DFT results

compound  symmetry  system  method  remark  result
amorphous mixed oxide of indium, gallium and zinc in the atomic proportions 2:2:1  -  In atom (bonded to 6 O at 2.09 to 2.40 Å), pristine, quenched model 4  DFT-r2SCAN  such values missed their lab check, which had only other elements; a learned potential made the glass  ¹¹⁵In C_Q 349 MHz; quadrupolar asymmetry parameter ηQ 0.03
electron-induced loss of a singly charged iodine cation from gas-phase ZnClI leaving neutral ZnCl and 2 free electrons  -  -  r2SCAN-D4//ωB97X-D3(BJ)  not checked against measurements  minimum energy thermochemically required for the reaction at 0 K 13.62 eV
isolated neutral Sr–Ba diatomic system  -  lowest-energy state found, classical scattering from the repulsive branch, as a function of c.m. collision energy  scalar-relativistic r2SCAN  not checked against measurements  momentum-transfer cross section at 100 eV 6.07 Å²; momentum-transfer cross section at 300 eV 3.64 Å²; momentum-transfer cross section at 1000 eV 1.91 Å²; momentum-transfer cross section at 3000 eV 1.01 Å²
H2O2 adsorbed on AlN(0001), with NH2 on three in four of the top Al atoms and NH3 on the rest  -  coverage 1.00 per nm², intact  r2SCAN+rVV10  not checked against measurements; the slab has an unscreened polarization field  adsorption energy E_ads (negative = exothermic) -0.51 eV
the intermediate in the aqueous cleavage of the Hf-O bond of Hf(OH)3-OHf(OH)3 (a cluster model of HfO2) by HF2⁻ with NH4⁺  -  3 further explicit waters, etchant at 1 mol/L, its parts already together, a path on which the metal first binds the new group; at this point: with the bond whole and a new group other than water on the metal  B3LYP-D4/C-PCM  -  Hf-O bond distance (bond to the leaving group) 2.188 Å; length of the new Hf-F bond 2.032 Å; entering group–reaction centre–leaving group bond angle 84 degrees
gas-phase ligand-exchange reaction TaBr₅ + AlH(CH₃)₂ → TaHBr₄ + Al(CH₃)₂Br  -  -  ωB97X-D3(BJ)  -  distance between the newly bonded Ta and H atoms in the first product 1.72 Å; Mayer bond order of the first product's new tantalum–hydrogen bond 0.95; Hirshfeld partial charge on the Ta atom of the first product 0.47 e; r_Al–Br (new bond in product 2) 2.27 Å; Al-Br Mayer BO (bond formed, product 2) 1.12; Hirshfeld (stockholder) charge on the second product's Al atom 0.55 e
N-adsorbed Cu(110) (θ = 16.7 N/nm², initially adsorbate-free surface)  -  A = 0.72 nm² per surface cell  rev-vdW-DF2//r2SCAN+rVV10  a rebuilt layer, which a real surface needn't reach; r2SCAN+rVV10 missed its lab check on level shifts; the slab may be too thin  work function (WF) 5.41 eV; work function change upon surface modification 0.68 eV
reaction W(CH3)2* + H* → W(CH3)* + CH4* on tetragonal WSi2(112)  -  -  non-spin-polarized r2SCAN+rVV10//rev-vdW-DF2 in VASP  the same calculation in rev-vdW-DF2 missed its lab check; these minima needn't be the lowest  forward activation energy from the local minimum immediately preceding the transition state 0.111 eV; Ea,rev from the local minimum directly following the TS 0.902 eV
cubic calcium fluoride  Fm3̄m  glide on (110) with slip vector 1/2[11̄0], glide plane in the 1.92 Å interlayer gap  LDA on r2SCAN geometries  not checked against measurements  unstable stacking fault energy γ_usf with relaxation only normal to the slip plane 1581 mJ/m²
hydrogen-passivated (2×1) reconstruction of the silicon (001) surface, outside the reaction site  -  reaction GeH3CH3(g) → GeH2CH3* + H* (dissociative adsorption) at the two atoms of one dimer (bare Si and bare Si), lateral cell area of 2.36 nm²  r2SCAN+rVV10  not checked against measurements  adsorption energy before reaction, E(adsorbed) − E(separated) -0.51 eV; E_rxn (product vs. separated reactants) -2.57 eV
hydroxylated (0001) surface of α-Al₂O₃ with a bridging OH density of 15.3 nm⁻²  -  O atom (in C2H6AlO3; bonded to 2 O) of the adsorbed product of the step O-AlMe2* + O3 → O-AlMe(CH2-OOOH)* (earlier: AlMe3 monomer binds at O-H and loses Me as CH4), θ = 0.73 nm⁻²  HSE06 ΔSCF on r2SCAN+rVV10 geometries  its lab check passed, but had no case like this; the product may have lower forms; less sure, as electrons probably drifted into a level that the hole pulls down  O 1s BE (vs. E_vac of the adsorbate-free surface, one-point calibration to experiment) 538.66 eV; O 1s binding energy shift relative to the substrate peak 4.51 eV
interstitial hydrogen in amorphous indium gallium zinc oxide (In:Ga:Zn = 5:1:3)  -  168-atom cell, configuration 3  DD-PBE0  a learned potential made the glass; not checked against measurements  (+1/-1) CTL below the CBM (minimum-energy site for each charge, hydridic H only at -1) -0.99 eV; trap depth below EC of the (+1/-1) level, with the energetically preferred site taken for each charge -0.77 eV
interstitial fluorine in amorphous indium gallium zinc oxide (In:Ga:Zn = 3:2:1)  -  fluoride site in the -1 state, F bound to 2 In (2.17, 2.17 Å), EF at the CB edge, ref. ½F₂  DD-PBE0  a learned potential made the glass; not checked against measurements; one site in one model  formation energy at charge -1 -3.83 eV
gas-phase reaction SiMe3(NC4H8) → SiMe2(NC4H8) + Me  -  NC4H8: pyrrolidino  a collision-limit estimate on r2SCAN-D4//PBE0-D3(BJ)  not checked against measurements  log10 of an upper bound on the high-pressure rate constant in s⁻¹ at 200 °C -19.7; log10 of an upper bound on the high-pressure rate constant in s⁻¹ at 300 °C -13.1; log10 of an upper bound on the high-pressure rate constant in s⁻¹ at 400 °C -8.4
the aqueous equilibrium [Zn(NH2OH)(H2O)5]²⁺ ⇌ [Zn(NH2OH)(OH)(H2O)4]⁺ + H⁺  -  ligand, in any protonation state: hydroxylamine  PBE0-D3(BJ)/SMD//B3LYP-D4 with 12 explicit outer waters  the same calculation in ωB97M-V/SMD missed its lab check; the method's mean absolute error on like measurements is 2.2 log units  pK_a at 25 °C 5.3
the aqueous equilibrium [Sr(H2O)9]²⁺ + C2H4NO2⁻ ⇌ [Sr(C2H4NO2)(H2O)7]⁺ + 2 H2O  -  ligand, in any protonation state: glycinate  ωB97M-V/SMD//B3LYP-D4 with 12 explicit outer waters  this method missed its lab check; the method's mean absolute error on like measurements is 1.8 log units  base-10 logarithm of the binding constant K at 25 °C -2.9; standard molar Gibbs energy of reaction at 25 °C 16.8 kJ/mol
gaseous GeCl3(NCO)  -  -  PBE0-D3(BJ)  -  dipole moment of the molecule, μ 0.61 D; energy of the highest occupied molecular orbital -9.38 eV; calculated HOMO–LUMO gap 7.09 eV; ZPE 47.5 kJ/mol; S° at T = 298 K 407 J/(mol K); strongest infrared absorption peak, harmonic wavenumber 2363 cm^-1
nitrogen-on-oxygen substitutional defect in amorphous indium-gallium-zinc oxide (In:Ga:Zn molar ratio of 4:2:3)  -  charge state -1, nitride ion, bond lengths N–Zn 1.97 Å and N–In 2.10, 2.14 and 2.16 Å  DFT-r2SCAN  a learned potential made the glass  highest defect-mode frequency in the harmonic, fixed-host approximation 660 cm^-1; Bader charge of that N -1.52 e
2,2,6,6-tetramethyl-3,5-heptanedione (enol) adsorbed on β-Si3N4(0001) with 6.0 F and 6.0 NH per nm²  -  molecular adsorbate, areal density 0.67 nm⁻²  r2SCAN+rVV10  -  energy cost of deforming the surface to its adsorbed geometry 0.02 eV; deformation energy of the adsorbate 0.02 eV; adsorbate-surface interaction energy E_int at the adsorbed geometry -0.81 eV; dispersion component of the adsorption energy from the nonlocal correlation functional -0.52 eV
beta-gallium oxide  C2/m  Nᵢ center, total magnetic moment 1 μB for q = +2 and 2 μB for q = +1, metastable configuration at q = +2  DD-r2SCAN  such barriers missed their lab check, and real ones can be far lower  Eb,n (classical, CC diagram, q = +2 before capture) 0.79 eV; Marcus barrier for electron capture in charge state +2 0.45 eV
amorphous In-Ga oxide (In:Ga = 3:1)  -  O atom (bonded to 3 In and 1 Ga; 3.98 Å from the defect) at interstitial H (charge -1; as a hydroxyl; nearest metals In at 2.6 Å, Ga at 2.6 Å, In at 2.8 Å, In at 2.8 Å and In at 3.1 Å)  DFT-r2SCAN  not checked against measurements; a learned potential made the glass; it may ionize in a larger cell; metals trap two of the electrons, and in HSE06 such forms are almost never as stable as charge +1; includes a lasting rearrangement of the glass; without the cell's charged background, about 0.2 eV higher per unit of positive charge; with the core hole its sign may differ  initial-state ΔBE(O 1s) vs. the O mean in the defect-free film 0.25 eV; change in the atom's initial-state O 1s binding energy on introducing the defect 0.05 eV
gaseous Y(OMe)3  -  name: trimethoxoyttrium  ωB97M-V//ωB97X-D3(BJ)  not checked against measurements; far from the other functionals  vertical ionisation energy (VIE) 9.42 eV
HfO₂ in the polar orthorhombic Pca2_1 phase  -  ε_biax = -3%, (111) film, monodomain, axes: 1 long, 3 along P (P = 0 in fluorite)  DFT-r2SCAN  not checked against measurements  stiffness coefficient C44 101 GPa; stiffness coefficient C55 107 GPa; stiffness coefficient C66 151 GPa
hexagonal tungsten carbide  P6̄m2  interstitial Na (Naᵢ) diffusion  optB86b-vdW on r2SCAN geometries  not checked against measurements  migration energy along [001] 1.92 eV; Em (3D) 1.92 eV; E_sol of Na at the highest saddle point (μ_Na = E_bulk) 13.28 eV